First-principles data

compound & symmetry & case & functional & remark & effective mass of electrons [m0] \\
\hline
CuPt-ordered Ga0.5Al0.5As & - & - & PBEsol & - & 0.06 \\
MgBe2H6 & C222 & - & PBEsol & doubtful & 0.63 \\
Pb2SbNbO6 & Amm2 & +2.4% biaxial strain in the (001) plane, other dimensions held & PBEsol & doubtful & 0.58 \\
rhombohedral BiFeO3 & R3c, #161 & biaxial ε∥ = +0.75%, (0001) plane & r²SCAN & - & 4.13 \\
ordered Ge0.5Si2.5N4 & Pm, #6 & biaxial ε∥ = -4.5%, (001) plane & PBE & - & 0.79 \\
CaGeMoO6 & P312, #149 & - & r²SCAN & - & 0.84 \\
AlIn6P7 & I-4m2, #119 & biaxial ε∥ = +4.5%, (001) plane & LDA & - & 0.06 \\
ScGe2SbSe5 & P3m1 & - & PBEsol & doubtful & 0.55 \\
LiBiO2 & P4mm & - & r²SCAN & - & 0.50 \\
As3O14PSi2 & P1, #1 & (001) biaxial strain, ε∥ = +2%, ε⊥ = 0 & PBEsol & - & 0.46 \\
Ge3Si3N8 & R3 & - & LDA & - & 0.41 \\
CdCsSe3Y & Cmcm, #63 & under +3.6% shear between [010] and [001] & LDA & doubtful & 0.53 \\